Calculated properties

monoclinic NaNd₂OsO₆ [#14] by r2SCAN+rVV10 (remark: 4f moments left out) → magnetization M 0.00 μ_B/atom